According to DD-r²SCANH, B2CuO5Ra in C2 has a calculated occupied-unoccupied gap of 5.423 eV and a largest local spin magnetic moment μ_spin of 0.797 μ_B.

According to PBEsol, zinc-site gallium (Ga_{Zn}) in AsCsP2Zn4 in P4/mmm (1 in every 16 substituted) has a calculated occupied-unoccupied gap of 0.000 eV.

At the HSE06 level, As substituting for Ge (next to 3 Ge and 1 Sn) in Sn5Ge3Si4 in P3m1 (1 in 9) shows a calculated occupied-unoccupied gap of 0.000 eV.

At the HISS level, magnesium-site germanium (Ge_{Mg}) (site 1 of 2) in magnesium orthovanadate in Cmce (1 in every 6 substituted) shows a calculated occupied-unoccupied gap of 3.070 eV.

At the HSE06 level, rhodium-site bismuth (Bi_{Rh}) in F6RhZn in R-3 (1 in every 4 substituted) shows a calculated occupied-unoccupied gap of 0.214 eV, a total spin magnetic moment of the cell of 4 μ_B and a largest local spin magnetic moment μ_spin of 0.696 μ_B.

According to HSE06, antimony-site selenium (Se_{Sb}) (next to 4 Ga) in AlAsGaSb in P3m1 (1 in every 9 substituted) has a calculated occupied-unoccupied gap of 0.000 eV.

According to r2SCAN, aluminum-site indium (In_{Al}) in cubic double perovskite strontium aluminum tantalate (1 in every 4 substituted) has a calculated occupied-unoccupied gap of 4.222 eV.

At the DD-r²SCANH level, a neutral H vacancy (site 2 of 2) in GdH2O2Cl in P21/m (24-atom cell) shows a calculated occupied-unoccupied gap of 3.935 eV, a total spin magnetic moment of the cell of 29 μ_B and a largest local spin magnetic moment μ_spin of 6.968 μ_B.

At the WC level, Sb substituting for Se in Ag2HgSiS2Se2 in C2 (1 in 8) shows a calculated occupied-unoccupied gap of 0.000 eV.

According to HSE06, a neutral vacancy on the silicon sublattice (V_{Si}) in Ge2Ni4Si2Ti3 in C2/m (simulation box of 33 atoms) has a calculated occupied-unoccupied gap of 0.000 eV.

At the r²SCAN-L level, Ga6NP5 in P3m1 shows a calculated occupied-unoccupied gap of 0.000 eV.

According to BLYP, In substituting for Al (next to 4 Sb) in GaAl2PSb2 in P3m1 (1 in 18) has a calculated occupied-unoccupied gap of 0.000 eV.

At the optB88-vdW level, I substituting for Te (site 2 of 3) in SbTe in P-3m1 (1 in 24) shows a calculated occupied-unoccupied gap of 0.000 eV.

At the DD-r²SCANH level, silver-site chromium (Cr_{Ag}) in AgCNO in Cmcm (12.5% Cr substitution) shows a calculated occupied-unoccupied gap of 0.968 eV, a total spin magnetic moment of the cell of 5 μ_B and a largest local spin magnetic moment μ_spin of 3.796 μ_B.

At the PBEsol level, Pb substituting for In (6-fold site) in MgCdIn4O8 in C2/m (1 in 8) shows a calculated occupied-unoccupied gap of 0.000 eV.

According to r2SCAN, a neutral antimony-on-gallium antisite defect (Sb_{Ga}) (site 1 of 6) in AsGa6P4Sb in Pm (simulation box of 24 atoms) has a calculated occupied-unoccupied gap of 0.000 eV.

According to PBEsol, nitrogen-site carbon (C_{N}) (site 1 of 4) in Ga3In4N7 in I-4m2 (14.3% C substitution) has a calculated occupied-unoccupied gap of 0.000 eV.

At the LDA level, a neutral P-on-Al antisite (site 5 of 6) in Al3N2P in Cm (36-atom cell) shows a calculated occupied-unoccupied gap of 0.000 eV.

At the GFN1-xTB (tight binding) level, silicon-site antimony (Sb_{Si}) (site 2 of 3) in ordered Sn0.0625Ge0.75Si0.1875 in P3m1 (1 in every 9 substituted) shows a calculated occupied-unoccupied gap of 0.000 eV.

According to RS-DDH, a neutral vacancy on the indium sublattice (V_{In}) (site 2 of 2) in GeIn2MgO6 in R3 (simulation box of 40 atoms) has a calculated occupied-unoccupied gap of 1.948 eV, a total spin magnetic moment of the cell of 3 μ_B and a largest local spin magnetic moment μ_spin of 0.756 μ_B.

According to r2SCAN, Ba substituting for K in vacancy-ordered double perovskite K2TiCl6 in Fm-3m (1 in 8) has a calculated occupied-unoccupied gap of 0.000 eV.

According to HSE06, bismuth-site selenium (Se_{Bi}) in BiSb3Y4 in Pm-3m (1 in every 4 substituted) has a calculated occupied-unoccupied gap of 0.000 eV.

At the HSE06 level, copper-site scandium (Sc_{Cu}) (site 2 of 2) in Cu3Nb2O8 in P-1 (8.33% Sc substitution) (remark: not the ground state) shows a calculated occupied-unoccupied gap of 1.733 eV, a total spin magnetic moment of the cell of 10 μ_B and a largest local spin magnetic moment μ_spin of 0.763 μ_B.

At the DD-RSH-CAM level, zinc-site ruthenium (Ru_{Zn}) in chalcopyrite-type zinc silicon phosphide (6.25% Ru substitution) shows a calculated occupied-unoccupied gap of 0.999 eV, a total spin magnetic moment of the cell of 2 μ_B and a largest local spin magnetic moment μ_spin of 1.114 μ_B.